{"compound": "substitutional W on the Al site at the Σ3 (112)[11̄0] symmetric tilt grain boundary of CsCl-type RhAl", "system": "most stable solute configuration, Γ = 1/0.87 atoms/nm²", "method": "r²SCAN", "solute-to-nearest-Rh distance for the W solute [angstrom]": 2.52, "solute-to-nearest-Al distance for the W solute [angstrom]": 3.04, "Bader charge of the W solute [e]": 1.00, "atomic magnetic moment of the W solute, Hirshfeld partitioning [μ_B]": 0.00, "Voronoi volume V_V of solute W [Å3]": 14.0}
{"compound": "W-doped Σ3 (112)[11̄0] symmetric tilt grain boundary of fcc Rh", "system": "most stable solute configuration, Γ = 1/0.71 atoms/nm²", "method": "r²SCAN", "solute-to-nearest-Rh distance for the W solute [angstrom]": 2.63, "Bader charge of the W solute [e]": 1.17, "Voronoi volume V_V of solute W [Å3]": 13.4}